DFT results

At the DFT (r2SCAN) level, KCu4S3 (space group P4/mmm) shows a vibrational free energy (50 K) of 27 meV/atom, a vibrational free energy (100 K) of 21 meV/atom, a vibrational free energy (200 K) of -2 meV/atom, a vibrational free energy (298 K) of -37 meV/atom, a vibrational free energy (600 K) of -186 meV/atom and a vibrational free energy (1000 K) of -443 meV/atom.
According to DFT (r2SCAN), YCrS3 (space group Pnma) has a vibrational free energy (50 K) of 41 meV/atom, a vibrational free energy (100 K) of 38 meV/atom, a vibrational free energy (200 K) of 25 meV/atom, a vibrational free energy (298 K) of 1 meV/atom, a vibrational free energy (600 K) of -113 meV/atom and a vibrational free energy (1000 K) of -322 meV/atom.
At the DFT (r2SCAN) level, BaPdRhO6 (space group P312) shows a vibrational free energy (50 K) of 65 meV/atom, a vibrational free energy (100 K) of 62 meV/atom, a vibrational free energy (200 K) of 52 meV/atom, a vibrational free energy (298 K) of 33 meV/atom, a vibrational free energy (600 K) of -58 meV/atom and a vibrational free energy (1000 K) of -235 meV/atom.
According to DFT (r2SCAN), V4AlC3 MAX phase has a vibrational free energy (50 K) of 78 meV/atom, a vibrational free energy (100 K) of 78 meV/atom, a vibrational free energy (200 K) of 72 meV/atom, a vibrational free energy (298 K) of 61 meV/atom, a vibrational free energy (600 K) of -9 meV/atom and a vibrational free energy (1000 K) of -155 meV/atom.
According to DFT (r2SCAN), Zn3Ga2Cr12S24 (space group I-4m2) has a vibrational free energy (50 K) of 47 meV/atom, a vibrational free energy (100 K) of 45 meV/atom, a vibrational free energy (200 K) of 34 meV/atom, a vibrational free energy (298 K) of 13 meV/atom, a vibrational free energy (600 K) of -90 meV/atom and a vibrational free energy (1000 K) of -284 meV/atom.
At the DFT (r2SCAN) level, HfB2O5 (space group P21/c) shows a vibrational free energy (50 K) of 112 meV/atom, a vibrational free energy (100 K) of 111 meV/atom, a vibrational free energy (200 K) of 107 meV/atom, a vibrational free energy (298 K) of 98 meV/atom, a vibrational free energy (600 K) of 44 meV/atom and a vibrational free energy (1000 K) of -76 meV/atom.
At the DFT (r2SCAN) level, Ag2S2O7 (space group P-1) shows a vibrational free energy (50 K) of 82 meV/atom, a vibrational free energy (100 K) of 78 meV/atom, a vibrational free energy (200 K) of 64 meV/atom, a vibrational free energy (298 K) of 42 meV/atom, a vibrational free energy (600 K) of -58 meV/atom and a vibrational free energy (1000 K) of -242 meV/atom.
According to DFT (r2SCAN), Cs2Li2TiO4 (space group P-1) has a vibrational free energy (50 K) of 58 meV/atom, a vibrational free energy (100 K) of 54 meV/atom, a vibrational free energy (200 K) of 39 meV/atom, a vibrational free energy (298 K) of 16 meV/atom, a vibrational free energy (600 K) of -91 meV/atom and a vibrational free energy (1000 K) of -289 meV/atom.
At the DFT (r2SCAN) level, ordered TiGe0.25Si1.75 (space group P-1) shows a vibrational free energy (50 K) of 52 meV/atom, a vibrational free energy (100 K) of 51 meV/atom, a vibrational free energy (200 K) of 42 meV/atom, a vibrational free energy (298 K) of 25 meV/atom, a vibrational free energy (600 K) of -68 meV/atom and a vibrational free energy (1000 K) of -248 meV/atom.
According to r2SCAN+rVV10, MoSeS (space group P-3m1) has a vibrational free energy (50 K) of 46 meV/atom, a vibrational free energy (100 K) of 44 meV/atom, a vibrational free energy (200 K) of 32 meV/atom, a vibrational free energy (298 K) of 11 meV/atom, a vibrational free energy (600 K) of -94 meV/atom and a vibrational free energy (1000 K) of -292 meV/atom.
At the r2SCAN+rVV10 level, ZnS2O6F2 (space group P-3) shows a vibrational free energy (50 K) of 92 meV/atom, a vibrational free energy (100 K) of 90 meV/atom, a vibrational free energy (200 K) of 79 meV/atom, a vibrational free energy (298 K) of 63 meV/atom, a vibrational free energy (600 K) of -20 meV/atom and a vibrational free energy (1000 K) of -180 meV/atom.
According to DFT (r2SCAN), SrGa4O7 (space group Pmn21) has a vibrational free energy (50 K) of 67 meV/atom, a vibrational free energy (100 K) of 64 meV/atom, a vibrational free energy (200 K) of 53 meV/atom, a vibrational free energy (298 K) of 34 meV/atom, a vibrational free energy (600 K) of -60 meV/atom and a vibrational free energy (1000 K) of -239 meV/atom.